Computed values

[DD-PBE0 on HSE06 geometries] monoclinic HfO2 (space group P21/c), S on O's site next to Sr on Hf's site, charge +1, spin 1/2, on the O site with 3 Hf at a mean 2.08 Å, about C1 symmetry, nucleus: Hf with 6 O at 2.02 to 2.21 Å and 1 S at 2.49 Å, 2.49 Å from the atom with the most spin (remark: this charge is never the stable one; the isotropic part lacks core polarization): isotropic ¹⁷⁷Hf hyperfine coupling a = -11.5 MHz, axial ¹⁷⁷Hf hyperfine coupling b (A∥ = a + 2b) = -0.79 MHz
[DD-PBE0 on HSE06 geometries] HZO (space group Pc), yttrium dopant on a hafnium site (Y(Hf)), polar orthorhombic phase, Hf and Zr in alternate (001) planes, charge 0, spin 1/2, about C1 symmetry, nucleus: Hf with 7 O at 2.02 to 2.22 Å, 2.21 Å from the atom with the most spin (remark: a lower, rearranged state exists; the defect's images may have set the spin's place; the isotropic part lacks core polarization): isotropic ¹⁷⁷Hf hyperfine coupling a = -20.8 MHz, axial ¹⁷⁷Hf hyperfine coupling b (A∥ = a + 2b) = -0.73 MHz
[r2SCAN on HSE06 geometries] zircon-type hafnium silicate, complex formed by a missing oxygen atom and a lanthanum dopant on a hafnium site (v(O)–La(Hf)), charge 0, spin 1/2, about Cs symmetry, nucleus: Hf with 7 O at 2.04 to 2.25 Å, 3.16 Å from the atom with the most spin (remark: this charge is never the stable one; the isotropic part lacks core polarization): isotropic ¹⁷⁷Hf hyperfine coupling a = -6.84 MHz, axial ¹⁷⁷Hf hyperfine coupling b (A∥ = a + 2b) = 1.98 MHz
[PBEsol on HSE06 geometries] wurtzite aluminum nitride, complex formed by an yttrium dopant on an aluminum site and a hafnium dopant on an aluminum site (Y(Al)–Hf(Al)), charge -1, spin 1, about Cs symmetry, nucleus: Hf with 5 N at 2.08 to 2.85 Å, part of the defect and with the most spin (remark: hardly checked against measurements for such a metal; the orbital term is left out, and may be large; the isotropic part lacks core polarization): isotropic ¹⁷⁷Hf hyperfine coupling a = 59.5 MHz, axial ¹⁷⁷Hf hyperfine coupling b (A∥ = a + 2b) = -7.39 MHz
[r2SCAN on HSE06 geometries] zinc-blende gallium phosphide, hafnium dopant on a gallium site (Hf(Ga)), charge 0, spin 1/2, about D2 symmetry, nucleus: Hf with 4 P at 2.49 Å, part of the defect and with the most spin (remark: hardly checked against measurements for such a metal; the orbital term is left out, and may be large; the isotropic part lacks core polarization): isotropic ¹⁷⁷Hf hyperfine coupling a = 15.2 MHz, axial ¹⁷⁷Hf hyperfine coupling b (A∥ = a + 2b) = 6.48 MHz
[r2SCAN on HSE06 geometries] α-quartz silica, complex formed by a magnesium dopant on a silicon site and a hafnium dopant on a silicon site (Mg(Si)–Hf(Si)), charge -1, spin 1/2, about C1 symmetry, nucleus: Hf with 5 O at 1.92 to 2.39 Å, part of the defect, 2.01 Å from the atom with the most spin (remark: HSE06, which gave the structure, may spread the hole too far; the isotropic part lacks core polarization): isotropic ¹⁷⁷Hf hyperfine coupling a = -16.7 MHz, axial ¹⁷⁷Hf hyperfine coupling b (A∥ = a + 2b) = 5.64 MHz
[PBEsol on HSE06 geometries] corundum (aluminum oxide), complex formed by a hafnium dopant on an aluminum site and a germanium dopant on an aluminum site (Hf(Al)–Ge(Al)), charge -1, spin 1/2, about C3 symmetry, nucleus: Hf with 6 O at 2.00 to 2.17 Å, part of the defect, 2.7 Å from the atom with the most spin (remark: the isotropic part lacks core polarization): isotropic ¹⁷⁷Hf hyperfine coupling a = 69.7 MHz, axial ¹⁷⁷Hf hyperfine coupling b (A∥ = a + 2b) = 6.18 MHz
[r2SCAN on HSE06 geometries] monoclinic zirconium dioxide (space group P2₁/c), complex formed by a tantalum dopant on a zirconium site and a hafnium dopant on a zirconium site (Ta(Zr)–Hf(Zr)), charge 0, spin 1/2, about C1 symmetry, nucleus: Hf with 7 O at 2.05 to 2.26 Å, part of the defect, 3.45 Å from the atom with the most spin (remark: hardly checked against measurements for such a metal; the isotropic part lacks core polarization): isotropic ¹⁷⁷Hf hyperfine coupling a = 0.55 MHz, axial ¹⁷⁷Hf hyperfine coupling b (A∥ = a + 2b) = -0.08 MHz